Computed values

Formula & System & Theory & Remark & Reactive adsorption energy from the gas (negative if exothermic) [eV] \\
\hline
InMe3 adsorbed on Si(100)-(2×1), with one H on each dimer atom & coverage 0.85 per nm², reacted: split into InCH3 (on Si) and 2 × CH3 (on Si), 2 In-C bonds opened & ωB97M-V//r²SCAN+rVV10 & not checked against measurements; other products may be lower & -1.59 \\
Si2Cl6 on hydroxylated monoclinic HfO2(-111) with 2.3 terminal and 2.3 bridging OH per nm² & coverage 0.76 per nm², reacted: split into Si2Cl5 (on Hf and O) and Cl (on Hf), 1 Si-Cl bond opened & RPBE-D3//r²SCAN+rVV10 & not checked against measurements; other products may be lower & -2.03 \\
AlMe2Cl adsorbed on fluorinated bixbyite In2O3(111), with 3.4 bridging F per nm² & coverage 0.56 per nm², reacted: split into AlC2H6 (on F and O) and Cl (on In), 1 Al-Cl bond opened & ωB97M-V//r²SCAN+rVV10 & not checked against measurements; counts from the monomer, though the vapour can be largely dimers; other products may be lower & -2.61 \\
SiH2Cl2 on unpassivated amorphous InGaZnO4 & coverage 0.86 per nm², reacted: split into SiH2Cl (on O and Zn) and Cl (on Ga), 1 Si-Cl bond opened & r²SCAN+rVV10 & not checked against measurements; one small patch, and a learned potential made the glass; other products may be lower & -2.95 \\